Crystal & Case & Method & Remark & Result \\
\hline
GaN(0001) with an overlayer of HfO₂ & N dangling bond (backed by three Ga) (charge +1; 0.9 Å into the GaN from the interface at the N face (000-1) of GaN; nearest its centre are N at 0.0 Å, O at 1.5 Å and Ga at 1.9 Å) in a stack & PBEsol on HSE06 geometries & atoms' shifts narrowly missed their lab check; one small model of the interface; the defect has rebonded away from its first site & initial-state N 1s binding-energy shift caused by the defect (one atom 3.1 Å from the defect's centre, the lower in value of 2 sorts there) 0.01 eV; initial-state N 1s binding-energy shift caused by the defect (one atom 3.1 Å from the defect's centre, the higher in value of 2 sorts there) 0.18 eV; initial-state N 1s binding-energy shift caused by the defect (one atom 3.2 Å from the defect's centre, the 3rd highest in value of 3 sorts there) 0.12 eV; initial-state N 1s binding-energy shift caused by the defect (one atom 3.2 Å from the defect's centre, the 2nd highest in value of 3 sorts there) 0.20 eV; initial-state N 1s binding-energy shift caused by the defect (one atom 3.2 Å from the defect's centre, the highest in value of 3 sorts there) 0.27 eV; initial-state Hf 4f binding-energy shift caused by the defect (one atom 3.2 Å from the defect's centre) 0.34 eV \\
TaN(001)/amorphous SiO₂/TaN(001) with an excess of 4.0 O atoms nm⁻² & N vacancy (4.4 Å into the electrode from the electrode's outer plane; nearest its centre are Ta at 1.9 Å, Ta at 1.9 Å and Ta at 2.0 Å) in a stack & PBEsol on r²SCAN geometries & atoms' shifts narrowly missed their lab check; one small model of the interface & initial-state N 1s binding-energy shift caused by the defect (mean over 2 atoms 3.1 Å from the defect's centre, the 4th highest in value of 4 sorts there) -0.20 eV; initial-state N 1s binding-energy shift caused by the defect (one atom 3.1 Å from the defect's centre, the 3rd highest in value of 4 sorts there) 0.02 eV; initial-state N 1s binding-energy shift caused by the defect (one atom 3.1 Å from the defect's centre, the 2nd highest in value of 4 sorts there) 0.16 eV; initial-state N 1s binding-energy shift caused by the defect (one atom 3.1 Å from the defect's centre, the highest in value of 4 sorts there) 0.23 eV; initial-state N 1s binding-energy shift caused by the defect (one atom 3.2 Å from the defect's centre, the lower in value of 2 sorts there) -0.45 eV; initial-state N 1s binding-energy shift caused by the defect (one atom 3.2 Å from the defect's centre, the higher in value of 2 sorts there) -0.19 eV \\
Al₀.₂₅Ga₀.₇₅N(0001) with an overlayer of Al₂O₃ & interstitial H (charge -1; 0.3 Å into the amorphous Al2O3 from the interface at the Ga face (0001) of Al0.25Ga0.75N; nearest its centre are H at 0.0 Å, Ga at 1.7 Å and Al at 1.7 Å) in a stack & PBEsol on HSE06 geometries & atoms' shifts narrowly missed their lab check; one small model of the interface; the glass has partly ordered & initial-state N 1s binding-energy shift caused by the defect (one atom 2.4 Å from the defect's centre) -0.80 eV; initial-state Al 2p binding-energy shift caused by the defect (one atom 2.5 Å from the defect's centre) -0.33 eV; initial-state N 1s binding-energy shift caused by the defect (one atom 2.6 Å from the defect's centre) -0.58 eV; initial-state O 1s binding-energy shift caused by the defect (one atom 2.6 Å from the defect's centre) -0.37 eV; initial-state N 1s binding-energy shift caused by the defect (one atom 2.9 Å from the defect's centre) -0.32 eV; initial-state Al 2p binding-energy shift caused by the defect (one atom 3.3 Å from the defect's centre) -0.54 eV \\
SiO₂/Si₃N₄ interface & Si dangling bond (backed by three N) with Al in place of the Si (charge -1; spin moment 1 μB; 2.1 Å into the amorphous Si3N4 from the interface; nearest its centre are Al at 0.0 Å, N at 1.8 Å and N at 1.9 Å) in a stack & PBEsol on HSE06 geometries & atoms' shifts narrowly missed their lab check; one small model of the interface & initial-state N 1s binding-energy shift caused by the defect (one atom 1.8 Å from the defect's centre) -1.45 eV; initial-state N 1s binding-energy shift caused by the defect (mean over 2 atoms 1.9 Å from the defect's centre) -1.38 eV; initial-state Si 2p binding-energy shift caused by the defect (one atom 2.9 Å from the defect's centre) -0.85 eV; initial-state O 1s binding-energy shift caused by the defect (one atom 3.0 Å from the defect's centre) -0.48 eV; initial-state Si 2p binding-energy shift caused by the defect (one atom 3.0 Å from the defect's centre) -0.84 eV; initial-state Si 2p binding-energy shift caused by the defect (one atom 3.2 Å from the defect's centre, the 3rd highest in value of 3 sorts there) -0.96 eV \\
Hf₀.₅Zr₀.₅O₂ (orthorhombic) between TiN(111) contacts & interstitial F (1.1 Å outside the electrode's outer plane that the polarization points towards; nearest its centre are F at 0.0 Å, Zr at 2.2 Å and Ti at 2.2 Å) in a stack & PBEsol on r²SCAN geometries & atoms' shifts narrowly missed their lab check; one small model of the interface; the stack's own moments are left out & initial-state N 1s binding-energy shift caused by the defect (one atom 2.9 Å from the defect's centre) 0.01 eV; initial-state O 1s binding-energy shift caused by the defect (mean over 4 atoms 2.9 Å from the defect's centre) 0.02 eV; initial-state O 1s binding-energy shift caused by the defect (one atom 3.2 Å from the defect's centre) 0.06 eV; initial-state O 1s binding-energy shift caused by the defect (one atom 3.3 Å from the defect's centre) 0.05 eV; initial-state Ti 2p binding-energy shift caused by the defect (one atom 3.5 Å from the defect's centre) 0.02 eV \\
MIM structure with a monoclinic HfO₂(010) dielectric, TiN(001) electrodes and 7.5 × 10¹⁴ cm⁻² of excess O & interstitial N (in the electrode's outer plane; nearest its centre are N at 0.0 Å, N at 1.4 Å and Ti at 2.0 Å) in a stack & PBEsol on r²SCAN geometries & atoms' shifts narrowly missed their lab check; one small model of the interface; includes a wider rearrangement of the stack & initial-state N 1s binding-energy shift caused by the defect (one atom 3.1 Å from the defect's centre, the higher in value of 2 sorts there) -0.15 eV; initial-state Ti 2p binding-energy shift caused by the defect (one atom 3.1 Å from the defect's centre) -0.49 eV; initial-state O 1s binding-energy shift caused by the defect (one atom 3.2 Å from the defect's centre) -0.26 eV; initial-state Ti 2p binding-energy shift caused by the defect (one atom 3.2 Å from the defect's centre) 0.13 eV \\
Si3N4 on Si(111) & N vacancy (charge 0; spin moment 1 μB; 4.2 Å into the amorphous Si3N4 from the interface; nearest its centre are Si at 1.3 Å, Si at 1.7 Å and N at 2.4 Å) in a stack & PBEsol on HSE06 geometries & atoms' shifts narrowly missed their lab check; one small model of the interface; atoms move off their sites & initial-state N 1s binding-energy shift caused by the defect (one atom 3.4 Å from the defect's centre) -0.24 eV; initial-state N 1s binding-energy shift caused by the defect (one atom 3.5 Å from the defect's centre) -0.06 eV; initial-state Si 2p binding-energy shift caused by the defect (one atom 3.5 Å from the defect's centre) -0.53 eV \\